Simulation summary

Task: estimate the r²SCAN result for La2Y3Rh2 intermetallic [C2/m].
Answer: d ln M/d ln V -0.29 and K 44.2 GPa

Task: estimate the r²SCAN result for Co2Pt3Cu intermetallic [P4/mmm].
Answer: d ln M/d ln V 0.30 and K 224 GPa

Task: estimate the r²SCAN result for ScRh2Sn intermetallic [Fm-3m].
Answer: d ln M/d ln V 2.97 and K 169 GPa

Q: What does r²SCAN give for Ca2NiRh4Sb3 [P-4m2]?
A: The d ln M/d ln V is 2.14 and the K is 113 GPa.

Task: estimate the r²SCAN result for the hafnium titanium zinc nitride HfTi2ZnN [P4/mmm].
Answer: d ln M/d ln V 3.41 and K 165 GPa

Task: estimate the r²SCAN+rVV10 result for Y6PtSb2 [P-62m].
Answer: d ln M/d ln V 0.32 and K 70.2 GPa

Q: What does r²SCAN give for CoRh2 intermetallic [Cm]?
A: The d ln M/d ln V is 1.45 and the K is 241 GPa.

Q: What does r²SCAN give for MnCoRuAl intermetallic [F-43m]?
A: The d ln M/d ln V is 1.10 and the K is 180 GPa.

Q: What does r²SCAN give for Mg2TiAu3 intermetallic [P4/mmm]?
A: The d ln M/d ln V is 0.41 and the K is 106 GPa.

Task: estimate the r²SCAN result for Hf2Ti3Bi2 intermetallic [C2/m].
Answer: d ln M/d ln V 1.63 and K 95.4 GPa

Q: What does r²SCAN give for FeCo3 intermetallic [Immm]?
A: The d ln M/d ln V is 0.39 and the K is 204 GPa.

Q: What does r²SCAN give for Sc4FeZn [C2/c]?
A: The d ln M/d ln V is 0.92 and the K is 61.9 GPa.

Task: estimate the r²SCAN result for Ti12IrIn3 intermetallic [P4/mmm].
Answer: d ln M/d ln V 1.01 and K 111 GPa

Task: estimate the r²SCAN result for YIn [P4/mmm].
Answer: d ln M/d ln V -0.12 and K 60.3 GPa

Q: What does r²SCAN give for Fe6Ge2B [P-62m]?
A: The d ln M/d ln V is 0.61 and the K is 176 GPa.

Q: What does r²SCAN give for La5ZnGa2 intermetallic [I4/mcm]?
A: The d ln M/d ln V is 0.46 and the K is 37.2 GPa.